Q: What does DFT-r2SCAN give for a neutral Si vacancy (site 1 of 5) in Ru8GeSi7 (space group P4/mmm) (32-atom cell)?
A: The near-Fermi-level density of states (DOS, window half-width ≈ 0.4 eV) is 0.251 states/eV per atom.

Q: What does DFT-HSE06 give for a sodium-for-vanadium substitution in paramontroseite vanadium dioxide (1 out of 8)?
A: The near-Fermi-level density of states (DOS, window half-width ≈ 0.4 eV) is 0.008 states/eV per atom, the total magnetic moment per cell is 4 Bohr magnetons and the highest spin magnetic moment among all atomic sites is 0.883 Bohr magnetons.

Task: estimate the DFT-PBEsol result for a cadmium-for-silver substitution in tetragonal La$_5$Ag (space group P4/mmm, no. 123) (1 out of 4).
Answer: near-Fermi-level density of states (DOS, window half-width ≈ 0.4 eV) 1.358 states/eV per atom

Q: What does HSE12s give for Ru9Ir5 (space group P3m1)?
A: The near-Fermi-level density of states (DOS, window half-width ≈ 0.4 eV) is 0.684 states/eV per atom.

Q: What does DFT-HSE06 give for a thallium-for-indium substitution (11-fold site) in trigonal SrAg$_6$In$_4$ (space group P3, no. 143) (1 out of 12)?
A: The near-Fermi-level density of states (DOS, window half-width ≈ 0.4 eV) is 0.343 states/eV per atom.

Q: What does DFT (LDA) give for TiCu7Al5 (space group C2)?
A: The near-Fermi-level density of states (DOS, window half-width ≈ 0.4 eV) is 0.376 states/eV per atom.

Q: What does r2SCAN+rVV10 give for a manganese-for-titanium substitution in L12 TiPd$_3$ (1 out of 8)?
A: The near-Fermi-level density of states (DOS, window half-width ≈ 0.4 eV) is 0.279 states/eV per atom, the degree of spin polarisation around E$_F$ is 1.52 %, the total magnetic moment per cell is 4.678 Bohr magnetons and the highest spin magnetic moment among all atomic sites is 4.364 Bohr magnetons.

Q: What does DFT-PBEsol give for trigonal Ru$_2$Rh$_3$Co$_5$ (space group P3m1, no. 156)?
A: The near-Fermi-level density of states (DOS, window half-width ≈ 0.4 eV) is 1.199 states/eV per atom, the degree of spin polarisation around E$_F$ is -8.57 % and the highest spin magnetic moment among all atomic sites is 1.773 Bohr magnetons.

Q: What does DFT-r2SCAN give for a fluorine-for-nitrogen substitution in hexagonal MgTi$_4$InN$_2$ (space group P$\bar{6}$m2, no. 187) (1 out of 8)?
A: The near-Fermi-level density of states (DOS, window half-width ≈ 0.4 eV) is 0.560 states/eV per atom.

Q: What does mBEEF give for a neutral copper-on-aluminum antisite defect in rhombohedral Cu$_4$Al$_3$ (space group R$\bar{3}$, no. 148) (28-atom supercell)?
A: The near-Fermi-level density of states (DOS, window half-width ≈ 0.4 eV) is 0.181 states/eV per atom.

Task: estimate the DFT-HSE06 result for a neutral Bi-on-Mg antisite defect (BiMg) (9-fold site) in Bi2IrMg6 (space group P31m) (periodic cell with 27 atoms).
Answer: near-Fermi-level density of states (DOS, window half-width ≈ 0.4 eV) 0.218 states/eV per atom

Q: What does DFT-r2SCAN give for tetragonal Ti$_2$IrSi$_2$ (space group P4/mbm, no. 127)?
A: The near-Fermi-level density of states (DOS, window half-width ≈ 0.4 eV) is 0.466 states/eV per atom.

Q: What does r2SCAN+D3(BJ)-ATM give for a neutral C interstitial in Ca2In8Ga (space group P4/mmm) (33-atom cell)?
A: The near-Fermi-level density of states (DOS, window half-width ≈ 0.4 eV) is 0.417 states/eV per atom.

Q: What does DFT (LDA) give for tetragonal ScAlGe (space group P4/nmm, no. 129)?
A: The near-Fermi-level density of states (DOS, window half-width ≈ 0.4 eV) is 0.514 states/eV per atom.

Q: What does TM give for KPrS2 (space group R-3m)?
A: The near-Fermi-level density of states (DOS, window half-width ≈ 0.4 eV) is 1.073 states/eV per atom, the degree of spin polarisation around E$_F$ is 100 % and the highest spin magnetic moment among all atomic sites is 1.903 Bohr magnetons.

Q: What does DFT-HSE06 give for a tungsten-for-nickel substitution in L12 Ni$_3$Fe (space group Pm$\bar{3}$m, no. 221) (1 out of 24)?
A: The near-Fermi-level density of states (DOS, window half-width ≈ 0.4 eV) is 0.251 states/eV per atom, the degree of spin polarisation around E$_F$ is 10.93 %, the total magnetic moment per cell is 43.18 Bohr magnetons and the highest spin magnetic moment among all atomic sites is 3.487 Bohr magnetons.

Task: estimate the r2SCAN+SOC result for Sr2RhPt3Si4 (space group P-4m2).
Answer: near-Fermi-level density of states (DOS, window half-width ≈ 0.4 eV) 0.455 states/eV per atom

Q: What does DFT-PBEsol give for TiAu8 (space group I4/mmm)?
A: The near-Fermi-level density of states (DOS, window half-width ≈ 0.4 eV) is 0.693 states/eV per atom.

Q: What does SCAN+rVV10 give for tetragonal Y$_3$Pd$_2$Zn (space group P4/mmm, no. 123)?
A: The near-Fermi-level density of states (DOS, window half-width ≈ 0.4 eV) is 0.627 states/eV per atom.

Q: What does DFT (LDA) give for a neutral strontium vacancy (7-fold site) in monoclinic Sr$_2$PtI (space group P2$_1$/m, no. 11) (32-atom supercell)?
A: The near-Fermi-level density of states (DOS, window half-width ≈ 0.4 eV) is 0.341 states/eV per atom.

Q: What does SOGGA give for a platinum-for-palladium substitution in cubic PdAgZn$_2$ (space group Fm$\bar{3}$m, no. 225) (1 out of 8)?
A: The near-Fermi-level density of states (DOS, window half-width ≈ 0.4 eV) is 0.314 states/eV per atom.

Task: estimate the DFT-PBEsol result for a neutral aluminum vacancy (next to 6 Al, 2 Cu and 4 Mo) in orthorhombic Mo$_4$NiCuAl$_{10}$ (space group Pmmm, no. 47) (32-atom supercell).
Answer: near-Fermi-level density of states (DOS, window half-width ≈ 0.4 eV) 0.623 states/eV per atom, degree of spin polarisation around E$_F$ -11.14 %, total magnetic moment per cell 1.477 Bohr magnetons and highest spin magnetic moment among all atomic sites 0.351 Bohr magnetons

Task: estimate the WC result for tetragonal Sc$_2$MnPd$_9$ (space group P4/mmm, no. 123).
Answer: near-Fermi-level density of states (DOS, window half-width ≈ 0.4 eV) 0.756 states/eV per atom, degree of spin polarisation around E$_F$ 3.38 % and highest spin magnetic moment among all atomic sites 3.909 Bohr magnetons

Task: estimate the DFT-r2SCAN result for a rhodium-for-cobalt substitution (next to 8 Co and 4 Cu) in tetragonal Co$_3$Ni$_4$Cu (space group P4mm, no. 99) (Rh doping level: 8.33%).
Answer: near-Fermi-level density of states (DOS, window half-width ≈ 0.4 eV) 0.919 states/eV per atom, degree of spin polarisation around E$_F$ -70.49 %, total magnetic moment per cell 32.77 Bohr magnetons and highest spin magnetic moment among all atomic sites 1.991 Bohr magnetons